NaBa2Ni3O6 (Fmmm), neutral Ba vacancy (8-fold site), 24-atom cell, from the pure elements by DFT-HSE06 (remark: doubtful: it includes the strain energy of another functional's geometry) → formation enthalpy 8.01 eV
NbWMoS6 (P3m1, #156), neutral S self-interstitial, supercell size: 36 atoms, reference: pure elements by r²SCAN+D3(BJ) (remark: doubtful: the cell, or its vacuum, may be too small for this result) → formation enthalpy 2.27 eV
Ge3Si2C (I-4m2, #119), neutral Ge vacancy (next to 4 Si), supercell size: 54 atoms, reference: pure elements by DFT-r2SCAN → formation enthalpy 1.97 eV
Cs2NaMnH6 (P-3m1, #164), neutral Cs self-interstitial, supercell size: 60 atoms, reference: pure elements by r²SCAN+rVV10 → formation enthalpy 1.60 eV
Mg2Pb5S7 (C2/m, #12), neutral S-on-Pb antisite (site 2 of 3), supercell size: 42 atoms, reference: pure elements by DFT-PBEsol → formation enthalpy 2.66 eV
La4Ge3 (I-43d, #220), neutral Ge self-interstitial, 28-atom supercell, La-rich conditions by DFT-HSE06 (remark: doubtful: it includes the strain energy of another functional's geometry) → formation enthalpy 3.26 eV
La2Ir4ZnGe3 (P-4m2, #115), neutral N interstitial, supercell size: 30 atoms, reference: pure elements by DFT-HSE06 (remark: doubtful: it includes the strain energy of another functional's geometry) → formation enthalpy 1.20 eV
Ni2AgAl3 (P3m1, #156), neutral Al vacancy (site 2 of 3), supercell size: 24 atoms, reference: pure elements by DFT-HSE06 (remark: doubtful: it includes the strain energy of another functional's geometry) → formation enthalpy 1.92 eV
NbMoS2Se2 (Imm2, #44), neutral Nb vacancy (next to 4 S and 2 Se), supercell size: 24 atoms, reference: pure elements by r²SCAN+rVV10 → formation enthalpy 5.45 eV
InGaAl5P7 (R3m, #160), neutral P vacancy (site 5 of 7), supercell size: 42 atoms, reference: pure elements by PBEsol+D3(BJ) (remark: doubtful: it includes the strain energy of another functional's geometry) → formation enthalpy 4.16 eV
Ta3Ge2 (P4/mbm, #127), neutral Ge vacancy, 30-atom supercell, Ge-rich conditions by DFT-HSE06 (remark: doubtful: it includes the strain energy of another functional's geometry) → formation enthalpy 1.36 eV
NbWAlC (P-3m1), neutral Al-on-C antisite (next to 6 W), 32-atom cell, from the pure elements by DFT-PBEsol → formation enthalpy 4.66 eV
MgV4AlC2 (P-6m2, #187), neutral C vacancy, supercell size: 32 atoms, reference: pure elements by DFT-PBEsol → formation enthalpy 3.03 eV
La5AgSn2 (I4/mmm), neutral La-on-Ag antisite, 32-atom cell, from the pure elements by PET-MAD-S 1.6 (machine-learned potential) → formation enthalpy -0.72 eV
ordered Zr0.5Ti0.5SeTe (P3m1, #156), neutral Zr vacancy, supercell size: 24 atoms, reference: pure elements by PET-OMAD-S (machine-learned potential) (remark: doubtful: it includes the strain energy of another functional's geometry) → formation enthalpy 4.78 eV
cubic Laves phase TmAl2, neutral Tm vacancy, 24-atom supercell, Al-rich conditions by MACE-MPA-0 (machine-learned potential) → formation enthalpy 0.80 eV